compound, space group, theory, result
BaBe2(BO3)2, C2/c, DFT-r2SCAN, mass per unit volume 3.75 g/cm^3; ΔE vs. competing phases 79 meV per atom; cohesive energy 6.43 eV/atom
RbPaF6, Fm-3m, DD-r2SCANH with spin-orbit coupling, offset of the lowest direct gap above the band gap computed with DD-r²SCANH 0.00 eV
YNi4Si, P6/mmm, DFT-r2SCAN, enthalpy of formation -0.50 eV/atom
Th2Pd2Sn, Immm, DFT-r2SCAN, mass per unit volume 11.12 g/cm^3; ΔE vs. competing phases 97 meV per atom; cohesive energy 5.47 eV/atom; density of states at the Fermi level 0.64 per eV per atom